First-principles data

| compound | symmetry | system | theory | remark | net spin magnetization integrated over the cell [μB] | largest on-site spin moment [μB] |
|---|---|---|---|---|---|---|
| MoSSe | #187 | point defect Sb(Mo) (next to 6 S), 1 in 8 | r²SCAN+rVV10 | doubtful | 0.157 | 0.046 |